r²SCAN gives a palladium atom occupying a silicon lattice site (Pd(Si)) in zircon-type hafnium(IV) silicate a Bader charge of the Pd atom in charge state +2 of 1.58 e, a Bader charge of the Pd atom in charge state +1 of 1.52 e, a Bader charge of the Pd atom in charge state 0 of 1.37 e, a Bader charge of the Pd atom in charge state -1 of 1.22 e, a Bader charge of the Pd atom in charge state -2 of 0.93 e and a Bader charge of the Pd atom in charge state -3 of 0.56 e.
r²SCAN predicts that an interstitial palladium atom (Pd(i)) in tetragonal germanium(IV) oxide has a Bader charge of the Pd atom in charge state +4 of 1.44 e, a Bader charge of the Pd atom in charge state +3 of 1.19 e, a Bader charge of the Pd atom in charge state +2 of 0.84 e, a Bader charge of the Pd atom in charge state +1 of 0.53 e and a Bader charge of the Pd atom in charge state 0 of 0.21 e.
r²SCAN predicts that an interstitial palladium atom (Pd(i)) in anosovite-type tritantalum pentanitride has a Bader charge of the Pd atom in charge state +2 of 0.54 e and a Bader charge of the Pd atom in charge state 0 of 0.01 e.